SnGe3 (Cm), +4.5% [001]/[100] shear strain; GFN1-xTB (tight binding); energy relative to the unstrained cell: 3.925 meV/atom; shear stress: 1.044 GPa
iron chromite (Fd-3m), +2% [110] uniaxial strain, lateral dimensions fixed; PET-OMat-S (machine-learned potential); energy relative to the unstrained cell: 3.751 meV/atom; uniaxial stress, positive in tension: 5.061 GPa
gallium phosphide (R-3m), biaxial ε∥ = +2.4%, (0001) plane; DFT (PBEsol); energy relative to the unstrained cell: 12.55 meV/atom; mean in-plane stress, positive in tension: 4.071 GPa
Bi2Sb2S3Te3 (Cm), -0.75% [010] uniaxial strain; PET-MAD-S 1.6+D3(BJ) (machine-learned potential); energy relative to the unstrained cell: 0.260 meV/atom; uniaxial stress, positive in tension: -0.385 GPa